First-principles data

An O atom (bonded to 2 Ga and 1 Zn at 1.83 to 1.95 Å) in InGaZnO4 in the amorphous state (quenched structure 1, no defects) was studied in r²SCAN (remark: such values missed their lab check; a learned potential made the glass), where its ¹⁷O quadrupolar coupling constant C_Q equals 4.97 MHz and its asymmetry parameter η of the electric field gradient tensor equals 0.59. An O atom (of a hydroxyl; neighbours Zn at 2.08 Å (which has 5 O), In at 2.27 Å (6 O), In at 2.31 Å (4 O); H at 0.976 Å; 0.98 Å from the defect) at interstitial H (charge -1; as a hydroxyl; nearest metals Zn at 2.3 Å, In at 2.4 Å, In at 2.7 Å, In at 2.8 Å and In at 3.0 Å) in amorphous 3:1:2 indium-gallium-zinc oxide was studied in HSE06 on r2SCAN geometries (remark: such values missed their lab check; a learned potential made the glass; metals trap two of the electrons, and in HSE06 such forms are almost never as stable as charge +1; includes a lasting rearrangement of the glass), where its ¹⁷O quadrupolar coupling constant C_Q equals -5.89 MHz and its asymmetry parameter η of the electric field gradient tensor equals 0.28. Within r²SCAN, an O atom (bonded to 3 In; to 4 In without the defect; 3.21 Å from the defect) at an O vacancy holding two H (charge +2; as one H on metal and a hydroxyl; the missing O was bonded to 3 In and 1 Ga; nearest metals Ga at 1.7 Å, In at 2.3 Å, In at 2.6 Å, In at 2.9 Å and In at 3.3 Å) in amorphous In-Ga-Zn oxide (In:Ga:Zn = 3:1:1) (remark: such values missed their lab check; a learned potential made the glass) is found to have a ¹⁷O quadrupolar coupling constant C_Q of -5.58 MHz and an asymmetry parameter η of the electric field gradient tensor of 0.84. An O atom (bonded to 3 In and 1 Zn; 2.57 Å from the defect) at an O vacancy (charge +2; the missing O was bonded to 4 In and 1 Zn; nearest metals Zn at 2.2 Å, In at 2.5 Å, In at 2.6 Å, In at 2.7 Å and In at 2.8 Å) in amorphous oxide of In and Zn in the atomic ratio 5:1 was studied in LAK on r2SCAN geometries (remark: such values missed their lab check; a learned potential made the glass; the sign means little, as η is near 1), where its ¹⁷O quadrupolar coupling constant C_Q equals 1.61 MHz. Within HSE06 on r2SCAN geometries, an O atom (bonded to 3 In and 1 Ga; 2.99 Å from the defect) at interstitial H (charge +1; as a hydroxyl; nearest metals Ga at 2.3 Å, Ga at 2.5 Å, Ga at 2.5 Å, In at 2.6 Å and Zn at 3.0 Å) in amorphous 2:2:1 indium-gallium-zinc oxide (remark: such values missed their lab check; a learned potential made the glass) is found to have a ¹⁷O quadrupolar coupling constant C_Q of -3.75 MHz. An O atom (bonded to 2 In, 1 Ga and 1 Zn; to 2 In and 1 Ga without the defect; 3.83 Å from the defect) at interstitial H (charge +1; as a hydroxyl; nearest metals Zn at 2.3 Å, In at 2.4 Å, Ga at 2.5 Å, Zn at 2.7 Å and In at 3.0 Å) in amorphous 4:2:3 indium-gallium-zinc oxide was studied in HSE06 on r2SCAN geometries (remark: such values missed their lab check; a learned potential made the glass; includes a lasting rearrangement of the glass), where its ¹⁷O quadrupolar coupling constant C_Q equals -3.43 MHz. Within r²SCAN, an O atom (bonded to 2 Ga and 1 Zn; 2.59 Å from the defect) at an O vacancy (charge +2; the missing O was bonded to 2 Ga and 1 Zn; nearest metals Zn at 2.1 Å, Ga at 2.7 Å, Ga at 2.9 Å, Ga at 3.3 Å and Ga at 3.3 Å) in amorphous 1:2:1 indium-gallium-zinc oxide (remark: such values missed their lab check; a learned potential made the glass; includes a lasting rearrangement of the glass) is found to have a ¹⁷O quadrupolar coupling constant C_Q of 4.67 MHz and an asymmetry parameter η of the electric field gradient tensor of 0.45. Within HSE06 on r2SCAN geometries, an O atom (bonded to 2 In and 2 Ga at 1.93 to 2.22 Å) in amorphous oxide of In and Ga in the atomic ratio 1:5 (quenched structure 2, no defects) (remark: such values missed their lab check; a learned potential made the glass) is found to have a ¹⁷O quadrupolar coupling constant C_Q of 3.88 MHz. An O atom (bonded to 3 In; 3.21 Å from the defect) at an O vacancy holding one H (charge +1; as H on metal; the missing O was bonded to 4 In; nearest metals In at 1.9 Å, In at 2.2 Å, In at 2.3 Å, In at 2.5 Å and In at 3.7 Å) in In2O3 in the amorphous state was studied in HSE06 on r2SCAN geometries (remark: such values missed their lab check; a learned potential made the glass), where its ¹⁷O quadrupolar coupling constant C_Q equals 4.66 MHz. An O atom (bonded to 1 Ga and 3 Zn at 1.87 to 2.25 Å) in amorphous 1:3:6 indium-gallium-zinc oxide (quenched structure 2, no defects) was studied in r²SCAN (remark: such values missed their lab check; a learned potential made the glass), where its ¹⁷O quadrupolar coupling constant C_Q equals 3.44 MHz and its asymmetry parameter η of the electric field gradient tensor equals 0.55. An O atom (bonded to 1 In and 2 Ga; 2.68 Å from the defect) at interstitial H (charge +1; as a hydroxyl; nearest metals In at 2.4 Å, Ga at 2.5 Å, Ga at 2.6 Å, Ga at 2.8 Å and Ga at 3.0 Å) in amorphous 1:4:1 indium-gallium-zinc oxide was studied in LAK on r2SCAN geometries (remark: such values missed their lab check; a learned potential made the glass), where its ¹⁷O quadrupolar coupling constant C_Q equals 5.34 MHz. An O atom (bonded to 3 In; 2.86 Å from the defect) at an O vacancy holding one H (charge +1; as H on metal; the missing O was bonded to 3 In; nearest metals In at 2.1 Å, In at 2.2 Å, In at 2.3 Å, In at 3.5 Å and In at 3.8 Å) in amorphous 10:1:1 indium-gallium-zinc oxide was studied in LAK on r2SCAN geometries (remark: such values missed their lab check; a learned potential made the glass), where its ¹⁷O quadrupolar coupling constant C_Q equals 5.43 MHz. Within LAK on r2SCAN geometries, an O atom (bonded to 3 In and 1 Zn; 3.48 Å from the defect) at interstitial H (charge +1; as a hydroxyl; nearest metals In at 2.6 Å, Zn at 2.7 Å, In at 2.7 Å, In at 2.7 Å and In at 2.8 Å) in amorphous 2:1:2 indium-gallium-zinc oxide (remark: such values missed their lab check; a learned potential made the glass) is found to have a ¹⁷O quadrupolar coupling constant C_Q of -2.39 MHz. An O atom (bonded to 2 In and 1 Ga at 1.86 to 2.21 Å) in amorphous 5:1:6 indium-gallium-zinc oxide (quenched structure 3, no defects) was studied in r2SCAN with semicore states (remark: such values missed their lab check; a learned potential made the glass), where its ¹⁷O quadrupolar coupling constant C_Q equals 2.79 MHz. An O atom (bonded to 2 In and 1 Zn; to 2 In, 1 Ga and 1 Zn without the defect; 2.61 Å from the defect) at an O vacancy holding one H (charge -1; as H on metal; the missing O was bonded to 2 In, 1 Ga and 1 Zn; nearest metals In at 1.5 Å, In at 1.8 Å, In at 2.6 Å, In at 2.8 Å and Ga at 3.4 Å) in amorphous 2:3:1 indium-gallium-zinc oxide was studied in LAK on r2SCAN geometries (remark: such values missed their lab check; a learned potential made the glass; metals trap two of the electrons, and in HSE06 such forms are almost never as stable as charge +1), where its ¹⁷O quadrupolar coupling constant C_Q equals 4.25 MHz. An O atom (of a hydroxyl; neighbours Zn at 2.05 Å (which has 5 O), In at 2.16 Å (6 O), In at 2.63 Å (6 O); H at 0.975 Å; 0.97 Å from the defect) at interstitial H (charge +1; as a hydroxyl; nearest metals Zn at 2.4 Å, Ga at 2.5 Å, In at 2.6 Å, In at 2.9 Å and Ga at 3.0 Å) in amorphous 3:2:1 indium-gallium-zinc oxide was studied in LAK on r2SCAN geometries (remark: such values missed their lab check; a learned potential made the glass), where its ¹⁷O quadrupolar coupling constant C_Q equals -5.96 MHz and its asymmetry parameter η of the electric field gradient tensor equals 0.67. Within r²SCAN, an O atom (bonded to 2 In and 1 Ga; 2.94 Å from the defect) at interstitial H (charge +1; as a hydroxyl; nearest metals In at 2.5 Å, In at 2.7 Å, In at 2.7 Å, In at 2.9 Å and In at 3.2 Å) in amorphous oxide of In and Ga in the atomic ratio 3:1 (remark: such values missed their lab check; a learned potential made the glass) is found to have a ¹⁷O quadrupolar coupling constant C_Q of 5.53 MHz and an asymmetry parameter η of the electric field gradient tensor of 0.42. Within LAK on r2SCAN geometries, an O atom (bonded to 2 Ga and 1 Zn; 3.92 Å from the defect) at interstitial H (charge +1; as a hydroxyl; nearest metals Ga at 2.4 Å, Zn at 2.5 Å, Zn at 2.5 Å, Zn at 2.6 Å and Zn at 2.8 Å) in amorphous oxide of Ga and Zn in the atomic ratio 1:2 (remark: such values missed their lab check; a learned potential made the glass; includes a lasting rearrangement of the glass) is found to have a ¹⁷O quadrupolar coupling constant C_Q of 4.99 MHz. Within HSE06 on r2SCAN geometries, an O atom (bonded to 4 Ga; to 3 Ga without the defect; 2.72 Å from the defect) at an O vacancy holding one H (charge +1; as H on metal; the missing O was bonded to 3 Ga; nearest metals Ga at 1.7 Å, Ga at 1.8 Å, Ga at 2.4 Å, Ga at 3.0 Å and Ga at 3.1 Å) in Ga2O3 in the amorphous state (remark: such values missed their lab check; a learned potential made the glass; includes a lasting rearrangement of the glass) is found to have a ¹⁷O quadrupolar coupling constant C_Q of 3.29 MHz. An O atom (bonded to 4 Zn; 3.02 Å from the defect) at an O vacancy (charge 0; the missing O was bonded to 1 In and 4 Zn; nearest metals Zn at 1.7 Å, Zn at 1.7 Å, In at 2.3 Å, Zn at 2.3 Å and Zn at 2.4 Å) in amorphous oxide of In and Zn in the atomic ratio 1:5 was studied in r²SCAN (remark: such values missed their lab check; a learned potential made the glass; it may ionize in a larger cell), where its ¹⁷O quadrupolar coupling constant C_Q equals 3.17 MHz and its asymmetry parameter η of the electric field gradient tensor equals 0.46. Within r2SCAN with semicore states, an O atom (bonded to 1 Ga and 2 Zn at 1.79 to 1.98 Å) in amorphous Ga-Zn oxide (Ga:Zn = 1:5) (defect-free, quenched sample 2) (remark: such values missed their lab check; a learned potential made the glass) is found to have a ¹⁷O quadrupolar coupling constant C_Q of 4.15 MHz. An O atom (bonded to 1 In and 3 Zn; 3.30 Å from the defect) at an O vacancy holding one H (charge +1; as H on metal; the missing O was bonded to 4 Zn; nearest metals Zn at 2.1 Å, Zn at 2.3 Å, Zn at 2.4 Å, Zn at 2.6 Å and Zn at 3.3 Å) in amorphous 1:1:4 indium-gallium-zinc oxide was studied in HSE06 on r2SCAN geometries (remark: such values missed their lab check; a learned potential made the glass; includes a lasting rearrangement of the glass; the sign means little, as η is near 1), where its ¹⁷O quadrupolar coupling constant C_Q equals 2.04 MHz. Within r²SCAN, an O atom (bonded to 2 In and 1 Ga; 3.64 Å from the defect) at an O vacancy holding one H (charge -1; as H on metal; the missing O was bonded to 3 In and 1 Ga; nearest metals Ga at 1.7 Å, In at 1.8 Å, In at 2.5 Å, Ga at 3.6 Å and Ga at 3.7 Å) in amorphous In-Ga oxide (In:Ga = 1:1) (remark: such values missed their lab check; a learned potential made the glass; metals trap two of the electrons, and in HSE06 such forms are almost never as stable as charge +1) is found to have a ¹⁷O quadrupolar coupling constant C_Q of 5.13 MHz and an asymmetry parameter η of the electric field gradient tensor of 0.57. Within r²SCAN, an O atom (bonded to 1 In and 3 Zn; 2.95 Å from the defect) at an O vacancy (charge +2; the missing O was bonded to 2 In and 2 Zn; nearest metals Zn at 2.1 Å, In at 2.1 Å, In at 2.5 Å, Zn at 2.7 Å and Zn at 3.3 Å) in amorphous 1:1:2 indium-gallium-zinc oxide (remark: such values missed their lab check; a learned potential made the glass) is found to have a ¹⁷O quadrupolar coupling constant C_Q of -3.44 MHz and an asymmetry parameter η of the electric field gradient tensor of 0.40. An O atom (bonded to 2 Ga and 1 Zn at 1.82 to 1.99 Å) in amorphous 1:3:2 indium-gallium-zinc oxide (quenched structure 5, no defects) was studied in LAK on r2SCAN geometries (remark: such values missed their lab check; a learned potential made the glass), where its ¹⁷O quadrupolar coupling constant C_Q equals 4.19 MHz. Within LAK on r2SCAN geometries, an O atom (bonded to 2 In and 1 Ga; 3.71 Å from the defect) at interstitial H (charge +1; as a hydroxyl; nearest metals Ga at 2.4 Å, In at 2.7 Å, Ga at 2.8 Å, Ga at 3.0 Å and In at 3.2 Å) in amorphous oxide of In and Ga in the atomic ratio 2:1 (remark: such values missed their lab check; a learned potential made the glass) is found to have a ¹⁷O quadrupolar coupling constant C_Q of 4.78 MHz. Within HSE06 on r2SCAN geometries, an O atom (bonded to 1 In and 3 Zn; 1.80 Å from the defect) at interstitial H (charge -1; as a hydroxyl; nearest metals Zn at 2.2 Å, Zn at 2.4 Å, In at 2.6 Å, In at 2.6 Å and In at 2.7 Å) in amorphous oxide of In and Zn in the atomic ratio 1:1 (remark: such values missed their lab check; a learned potential made the glass; metals trap two of the electrons, and in HSE06 such forms are almost never as stable as charge +1; includes a lasting rearrangement of the glass) is found to have a ¹⁷O quadrupolar coupling constant C_Q of 3.59 MHz.